DFT results

1. Al₂Ga₃₄N₃₆ containing zinc as an impurity: HSE06 with charge correction, and PBE+U band edges corrected to HSE06 emitted photon energy hν 2.55 eV